{"compound": "rhombohedral BaTaP2", "space_group": "R-3m", "method": "PBEsol", "elastic-constant Debye temperature TD [K]": 320.8}
{"compound": "orthorhombic InBSbAs", "space_group": "Pmm2", "method": "PET-OMat-S (machine-learned potential)", "elastic-constant Debye temperature TD [K]": 217.7}
{"compound": "orthorhombic CaLaAuSSe2", "space_group": "Cmcm", "method": "PBEsol", "elastic-constant Debye temperature TD [K]": 219.8, "harmonic average of the effective mass of holes over crystal directions [m0]": 0.777}
{"compound": "monoclinic CdSbSe2Cl", "space_group": "C2/m", "system": "on the lattice of CdSbS2Cl", "method": "r2SCAN", "elastic-constant Debye temperature TD [K]": 221.2}
{"compound": "monoclinic TaPtGe", "space_group": "P21/m", "method": "r2SCAN", "elastic-constant Debye temperature TD [K]": 292.5}
{"compound": "orthorhombic AuAg4In", "space_group": "Cmmm", "method": "r2SCAN", "elastic-constant Debye temperature TD [K]": 197.2}
{"compound": "monoclinic Be2Ge2P3Sb", "space_group": "C2", "system": "on the lattice of Be2Ge2P3As", "method": "r2SCAN", "elastic-constant Debye temperature TD [K]": 491.0}
{"compound": "orthorhombic MgCdZnHgS4", "space_group": "Pmm2", "system": "on the lattice of MgCdZnHgSe4", "method": "PBEsol", "elastic-constant Debye temperature TD [K]": 249.6}
{"compound": "hexagonal CrFe3", "space_group": "P-6m2", "method": "MEAM (force field)", "elastic-constant Debye temperature TD [K]": 344.6}
{"compound": "orthorhombic BaZn2", "space_group": "Imma", "method": "r2SCAN", "elastic-constant Debye temperature TD [K]": 133.3}
{"compound": "rhombohedral CsLaIn2Cl6", "space_group": "R3", "method": "PBEsol", "elastic-constant Debye temperature TD [K]": 78.72}
{"compound": "tetragonal ordered Cd0.5Hg0.5Te", "space_group": "P4/mmm", "method": "LDA", "elastic-constant Debye temperature TD [K]": 193.0}
{"compound": "monoclinic Ca3CoC4", "space_group": "C2/m", "method": "PBEsol", "elastic-constant Debye temperature TD [K]": 442.4}
{"compound": "FeCo2Rh", "space_group": "I4/mmm", "method": "PET-OMat-S (machine-learned potential)", "elastic-constant Debye temperature TD [K]": 398.0}
{"compound": "tetragonal Sc2AuTl", "space_group": "P4/mmm", "method": "PBEsol", "elastic-constant Debye temperature TD [K]": 216.6}
{"compound": "Ba4CuAuSi6", "space_group": "Fmm2", "method": "r2SCAN", "elastic-constant Debye temperature TD [K]": 320.9}
{"compound": "MoPdPt", "space_group": "Cmmm", "method": "r2SCAN", "elastic-constant Debye temperature TD [K]": 365.8}
{"compound": "CdPbSSe", "space_group": "R3m", "method": "PBEsol", "elastic-constant Debye temperature TD [K]": 215.6}
{"compound": "ScMnGe", "space_group": "Pnma", "method": "SevenNet-l3i5 (machine-learned potential)", "remark": "not the ground state", "elastic-constant Debye temperature TD [K]": 318.2}
{"compound": "Mg5ZnS4Te2", "space_group": "P3m1", "method": "PBEsol", "elastic-constant Debye temperature TD [K]": 240.4}
{"compound": "MoPtTi", "space_group": "Cmmm", "method": "PBEsol", "elastic-constant Debye temperature TD [K]": 316.4}
{"compound": "trigonal SrPtTeO6", "space_group": "P312", "method": "N12", "elastic-constant Debye temperature TD [K]": 375.6}
{"compound": "monoclinic In7GaAs4P4", "space_group": "Pm", "method": "PET-OMat-S (machine-learned potential)", "elastic-constant Debye temperature TD [K]": 267.8}
{"compound": "NiAu7", "space_group": "I4/mmm", "method": "SevenNet-0 (machine-learned potential)", "remark": "doubtful", "elastic-constant Debye temperature TD [K]": 87.64}